DFT results

## tetragonal TiNi4In3 in I4/mmm, tetragonal
MACE-MPA-0 (machine-learned potential) results
K0: 124 GPa

## monoclinic C6H4Te4 in P21/c, monoclinic
rVV10 results
K0: 13 GPa